Calculated properties

r2SCAN run on Ti6IrN (P-1) finished: mean atoms-in-molecules (AIM) charge on Ti = 0.82 e, mean atoms-in-molecules (AIM) charge on Ir = -3.01 e, mean atoms-in-molecules (AIM) charge on N = -1.93 e
r2SCAN run on La2NiCuC (P4/mmm) finished: mean atoms-in-molecules (AIM) charge on La = 1.41 e, mean atoms-in-molecules (AIM) charge on Ni = -0.26 e, mean atoms-in-molecules (AIM) charge on Cu = -1.11 e, mean atoms-in-molecules (AIM) charge on C = -1.45 e
r2SCAN+U run on Rb2KUF6 (P21/c) finished: mean atoms-in-molecules (AIM) charge on Rb = 0.90 e, mean atoms-in-molecules (AIM) charge on K = 0.89 e, mean atoms-in-molecules (AIM) charge on U = 2.32 e, mean atoms-in-molecules (AIM) charge on F = -0.84 e
r2SCAN run on Y6C2NS3 (C2/m) finished: mean atoms-in-molecules (AIM) charge on Y = 1.86 e, mean atoms-in-molecules (AIM) charge on C = -2.31 e, mean atoms-in-molecules (AIM) charge on N = -2.01 e, mean atoms-in-molecules (AIM) charge on S = -1.51 e
r2SCAN run on HfCu5Zn7 (Imm2) finished: mean atoms-in-molecules (AIM) charge on Hf = 1.60 e, mean atoms-in-molecules (AIM) charge on Cu = -0.29 e, mean atoms-in-molecules (AIM) charge on Zn = -0.02 e
r2SCAN run on CuInV4S8 (I-4m2) finished: mean atoms-in-molecules (AIM) charge on Cu = 0.60 e, mean atoms-in-molecules (AIM) charge on In = 1.35 e, mean atoms-in-molecules (AIM) charge on V = 1.52 e, mean atoms-in-molecules (AIM) charge on S = -1.00 e
r2SCAN run on Ca2Ni3GaGe4 (P-4m2) finished: mean atoms-in-molecules (AIM) charge on Ca = 1.39 e, mean atoms-in-molecules (AIM) charge on Ni = -0.44 e, mean atoms-in-molecules (AIM) charge on Ga = 0.15 e, mean atoms-in-molecules (AIM) charge on Ge = -0.40 e
r2SCAN run on CaAuAl6 (P4/mmm) finished: mean atoms-in-molecules (AIM) charge on Ca = 1.37 e, mean atoms-in-molecules (AIM) charge on Au = -3.66 e, mean atoms-in-molecules (AIM) charge on Al = 0.46 e
r2SCAN run on LaAgO2 (R-3m) finished: mean atoms-in-molecules (AIM) charge on Ag = 0.44 e, mean atoms-in-molecules (AIM) charge on La = 2.13 e, mean atoms-in-molecules (AIM) charge on O = -1.29 e
r2SCAN run on Sm2Fe17H3 (R-3m) finished: mean atoms-in-molecules (AIM) charge on Sm = 1.53 e, mean atoms-in-molecules (AIM) charge on Fe = -0.09 e, mean atoms-in-molecules (AIM) charge on H = -0.52 e
r2SCAN run on SrIn (Pmma) finished: mean atoms-in-molecules (AIM) charge on Sr = 1.27 e, mean atoms-in-molecules (AIM) charge on In = -1.27 e
r2SCAN run on Ca2Mn2C2N (C2/m) finished: mean atoms-in-molecules (AIM) charge on Ca = 1.41 e, mean atoms-in-molecules (AIM) charge on Mn = 0.95 e, mean atoms-in-molecules (AIM) charge on C = -1.55 e, mean atoms-in-molecules (AIM) charge on N = -1.62 e